With r²SCAN, we obtain for the (100) surface plane of calcium platinum germanide Ca$_{2}$Pt$_{2}$Ge (Fdd2) (9.7 Å thick layer) a mean nearest-neighbour distance of 2.662 angstrom, a distance between the top and bottom atomic planes of the slab of 8.957 angstrom and a shortest interatomic contact of 2.401 angstrom.
Calculations on the (010) surface of Ba3Pd2Ga2 (Immm) (9.8 Å film) with r²SCAN yield a mean nearest-neighbour distance of 2.815 angstrom, a distance between the top and bottom atomic planes of the slab of 8.102 angstrom and a shortest interatomic contact of 2.495 angstrom.